formula & space group & theory & result \\
\hline
ScGaO₃ & P6₃/mmc & r²SCAN & basal-plane hole effective mass 1.4 m_0; m_h* along c 1.1 m_0 \\
Fr₃PuF₇ & Cm & r²SCAN & m_h* along a 11 m_0 \\